HfNb2WC3 (R3m, no. 160), point defect Mo_Nb (3-fold site), 1 in 14 by rev-vdW-DF2 => density of electronic states g(E) within roughly 0.4 eV on either side of the Fermi level 0.344 states/eV per atom
Ba2Se3S (P1, no. 1), point defect N_S, 25% N by optPBE-vdW => total magnetic moment per cell 1 μB, largest on-site spin moment 0.441 μB
Pb4CdS5 (I4, no. 79) by PET-OMat-S (machine-learned potential) => bulk modulus B 46 GPa
CrCo2Ge (Cmmm, no. 65) by N12 => magnetic moment per atom 1.00 μB/atom